Simulation summary

With GGA-PBEsol, we obtain for Cu3 Ga1 Mg4 (P4/mmm, no. 123) a computed bandgap energy of 0.00 eV.
With PET-OMAD-S (machine-learned potential), we obtain for Cs2MgIBr3 (Immm) a ΔEf of -1.71 eV/atom.
Calculations on Mo1 N1 Ta1 (P4/nmm, no. 129) with HSE yield a lowest ω_opt(Γ) (< 0 if imaginary) of 116.0 cm-1.
Calculations on delafossite CuAlO2 (R-3m, no. 166) (+3% biaxial strain in the (10-10) plane, other dimensions held) with r²SCAN yield a computed direct band gap of 2.848 eV.
With MACE-MPA-0 (machine-learned potential), we obtain for Cu1 Hf1 Sn1 (P63mc, no. 186) (+1% uniaxial strain along [1-100]) (remark: without LO-TO splitting) a highest-frequency Γ mode without LO–TO splitting of 205 cm-1.
With optB86b-vdW, we obtain for Au1 Pt1 Ti2 (P4/mmm, no. 123) (on the lattice of Ti2PtPd) a magnetic moment of 0.00 μB/atom.
Calculations on Nb (Im-3m, no. 229) (+0.75% uniaxial strain along [001]) with GGA-PBEsol yield a bulk resistivity × MFP, basal plane of 3.825 10⁻¹⁶ Ω m², a c-axis resistivity scaling figure of merit (ρ0λ) of 3.862 10⁻¹⁶ Ω m², a strain energy of 0.582 meV atom⁻¹ and a uniaxial stress σ (positive in tension) of 1.281 GPa.
Calculations on ordered Cs0.5Rb0.5LiTe (P4mm, no. 99) with SevenNet-l3i5 (machine-learned potential) yield a Hill shear modulus of 7.92 GPa, a polycrystalline Young's modulus (Hill) of 19.97 GPa, a stiffness matrix element C11 of 25.81 GPa, a stiffness matrix element C12 of 9.49 GPa, a stiffness matrix element C13 of 9.94 GPa and a stiffness matrix element C33 of 17.44 GPa.
Calculations on Mg1 N2 Ti3 (P63/mmc, no. 194) with HSE yield a DOS within ~0.4 eV of EF of 0.345 states/eV per atom.
Calculations on Ga2 Mg1 Sr1 Zn1 (I-4m2, no. 119) (at 1 GPa) with WC yield an atomic volume of 21.2 Å³ per atom.
With r²SCAN, we obtain for C1 N2 Ti3 (Immm, no. 71) an electron-phonon coupling parameter of 0.534 and an electron MFP at 300 K of 5.646 nm.
With MACE-MPA-0 (machine-learned potential), we obtain for Mg1 Rh5 (P-62m, no. 189) (+2% biaxial strain in the (0001) plane, other dimensions held) a lowest ω_opt(Γ) (< 0 if imaginary) of 83.89 cm-1.
With MACE-MPA-0 (machine-learned potential), we obtain for Ba1 Pt3 (R-3m, no. 166) (-4.5% uniaxial strain along [11-20]) an atomic volume of 24.5 Å³ per atom.
Calculations on Br1 Cl5 Cs2 Zr1 (Cm, no. 8) with r²SCAN yield an atomic volume of 32.4 Å³ per atom.
With PET-OMAD-S (machine-learned potential), we obtain for Ge1 Nb1 Ti1 (P4/nmm, no. 129) a ΔEf of -0.57 eV/atom.
With optB88-vdW, we obtain for B1 Zr2 (R3m, no. 160) an atomic volume of 16.9 Å³ per atom.
With DFT-LDA, we obtain for Sc5Al3N8 (Immm) a computed bandgap energy of 0.34 eV.
With GGA-PBEsol, we obtain for Ag1 Lu2 Sn1 (Fm-3m, no. 225) (on the lattice of Y2AgSn) a DOS within ~0.2 eV of EF of 0.983 states/eV per atom, an average Fermi velocity of 3.372 10⁵ m/s, a free-carrier plasma energy averaged over all directions of 3.968 eV and a ρ0λ averaged over transport directions of 13.14 10⁻¹⁶ Ω m².
Calculations on Al3 Ni5 (Im-3m, no. 229) with DFT-LDA yield a ΔEf of -0.57 eV/atom.
Calculations on Al2 Ir6 Zn3 Zr1 (Immm, no. 71) (+1.5% biaxial strain in the (100) plane) with r2SCAN+SOC yield a DOS within ~0.4 eV of EF of 0.240 states/eV per atom.
Calculations on Cd2 Mg1 S2 Te1 (P3m1, no. 156) (+1.5% biaxial strain in the (0001) plane) with GGA-PBEsol (remark: without LO-TO splitting) yield a highest-frequency Γ mode without LO–TO splitting of 292 cm-1.
Calculations on ordered Al0.75In0.25P (Cm, no. 8) with B3LYP (remark: doubtful: it includes the strain energy of another functional's geometry) yield an enthalpy of mixing ΔH_mix from the P63mc end members InP and AlP of 20.51 meV atom⁻¹.
Calculations on HfTa2W3 (Cmm2) with HISS+SOC yield a DOS within ~0.2 eV of EF of 0.672 states/eV per atom.
With GGA-PBEsol, we obtain for ZnSiGeO5 (C2/c) an atomic volume of 10.5 Å³ per atom.